x = 1.5 composition of a-SiOₓ modeled by Si44O66, one N2 molecule, at one cell's bottleneck, in a ring of 7 Si and 7 O atoms, centred 2.27 Å from the nearest atom of the undisturbed glass, closest contact N to O 2.54 Å; rev-vdW-DF2 on r2SCAN+rVV10 geometries (remark: not checked against measurements; the glass is a bond-switching model; a lower site may be missing; the top is approximate, as no saddle converged); bottleneck energy of the easiest diffusion path through the glass, relative to the most stable site: 1.27 eV
HfAl2O5 (amorphous), one Kr atom; r2SCAN+rVV10 (remark: not checked against measurements; a learned potential made the glass; in some cells one of the path's saddles is unconfirmed, so the barrier may be too low, or a lower path may be missing, or counted from a lower form of the glass); activation energy for diffusion, from the most stable site to the top of the easiest path through the glass (median of 5 cells): 4.31 eV; ZPE-corrected E_a for diffusion (energy maximum on the lowest-barrier route through the amorphous solid, relative to the deepest site, median of 5 cells): 4.31 eV
amorphous GeS2, one Ne atom; r2SCAN+rVV10 (remark: not checked against measurements; a learned potential made the glass; in some cells the top is approximate, as no saddle converged, or a lower site may be missing, or the barrier is only a lower bound for its path); activation energy for diffusion, from the most stable site to the top of the easiest path through the glass (median of 5 cells): 0.30 eV; ZPE-corrected E_a for diffusion (energy maximum on the lowest-barrier route through the amorphous solid, relative to the deepest site, median of 5 cells): 0.31 eV
GeSe2 (amorphous), one NH3 molecule, diffusion bottleneck in a single cell, its center 2 Å from the closest atom of the guest-free glass, closest contact d(H–Se) = 2.40 Å; r2SCAN on r2SCAN+rVV10 geometries (remark: not checked against measurements; a learned potential made the glass; a lower path may be missing; counted from a lower form of the glass; the top is approximate, as no saddle converged); bottleneck energy of the easiest diffusion path through the glass, relative to the most stable site: 0.98 eV